{"compound": "cubic Cu2AgTa", "space_group": "Fm-3m, cubic", "method": "GGA-PBEsol", "ν_VRH": 0.347}
{"compound": "hexagonal NiYSi", "space_group": "P63/mmc, hexagonal", "method": "GGA-PBEsol", "lowest optical-branch frequency at the BZ center (negative for an imaginary mode) [cm^-1]": 90.13}
{"compound": "monoclinic Ir2Cr", "space_group": "C2/m, monoclinic", "method": "vdW-DF-cx", "density of states within about 0.4 eV of the Fermi energy [states/eV per atom]": 1.015, "max. atomic spin moment ms [μ_B]": 0.822}
{"compound": "Nb4MoC2N3", "space_group": "P-6m2", "method": "HSEsol", "average volume per atom [A^3/atom]": 10.5}
{"compound": "AgInSn2", "space_group": "Pmm2", "method": "LAK", "Fermi-surface average of vF [10⁵ m/s]": 9.704}
{"compound": "monoclinic NiCo2Ru2", "space_group": "P2/m, monoclinic", "method": "CHGNet 0.3.0 (machine-learned potential)", "remark": "without LO-TO splitting", "highest optical phonon frequency at Γ [cm^-1]": 253}
{"compound": "trigonal ordered Sc0.5In0.5N", "space_group": "P-3m1, trigonal", "method": "r²SCAN", "remark": "without LO-TO splitting", "highest optical phonon frequency at Γ [cm^-1]": 643}
{"compound": "rhombohedral TeSO6", "space_group": "R-3, rhombohedral", "method": "evGW0@r²SCAN", "calculated direct band gap [eV]": 3.606}